First-principles data

Task: estimate the HSE06 hybrid DFT result for Ta₆O (C2/m).
Answer: calculated E_g 0.00 eV

Task: estimate the HSE06 hybrid DFT result for CuAg3Cd2Ge2S2Te6 (P1) (at 4 GPa).
Answer: d_max from Cd to its first coordination shell 2.810 Å and relative change in volume ΔV/V_0 -7.463 %

Task: estimate the HSE06+D3(BJ) result for C₁₄H₂₀CuF₁₂N₂O₂ (P2/c) (under 1.5 GPa pressure).
Answer: maximum atom-resolved spin moment 0.661 Bohr magnetons

Q: What does WC give for Al₆Cu (I4/mmm) (-0.75% isotropic strain within the (001) plane)?
A: The N(E) within ~0.2 eV of E_F is 0.357 states/eV per atom.

Task: estimate the SevenNet-l3i5 (machine-learned potential) result for Co2Ni2AgAl5 (P2/m).
Answer: min. optical phonon freq. at Γ (imag. as negative) 76.93 cm-1

Q: What does rev-vdW-DF2 give for Sr₂TeI₂ (P3̄m1) (remark: without LO-TO splitting)?
A: The highest-frequency Γ mode without LO–TO splitting is 151 cm-1.

Task: estimate the DFT (PBEsol) result for VNb₂Ta₂N₅ (P6̄m2) (+3% isotropic strain within the (0001) plane).
Answer: V/N 10.8 Å^3/atom

Q: What does DFT (PBEsol) give for Bi₂Sr₂S₇ (Imma)?
A: The formation energy is -0.77 eV per atom.